Simulation summary

Si4Ge3Sn (P3m1) was studied in DFT (PBEsol), where its calculated band gap equals 0.00 eV.
CaCl2 (P-3m1) was studied in HSE06@PBE, where its calculated band gap equals 6.89 eV. Experiment gives CaCl2 (Pnnm) a band gap of 10.5 eV (single crystal, XPS and quantum yield).
Within HSE06 hybrid DFT, Cs3La2LuS6 (C2/m) is found to have a calculated band gap of 3.21 eV.
The (001) surface of rock-salt tin selenide (film 17.8 angstroms in thickness) was studied in HSE06 hybrid DFT, where its calculated band gap equals 0.37 eV. Experiment gives bulk SnSe (phase not stated) a band gap of 0.9 eV (indirect, bulk).
In4Ga4As3P5 (Amm2) was studied in PBE0+D3(BJ), where its calculated band gap equals 2.00 eV.
The (100) surface of Ta2Si (I4/mcm) (9.2 Å film) was studied in DFT (PBEsol), where its calculated band gap equals 0.00 eV. Measurements on bulk Ta2Si (I4/mcm) find a band gap of 0 eV (metallic, no gap).
Within HSEsol, tetragonal ordered In0.5Ga0.25Al0.25N (I-4) is found to have a calculated band gap of 1.88 eV.
Within r²SCANh, rhombohedral GaBiO3 (R3c) is found to have a calculated band gap of 4.29 eV.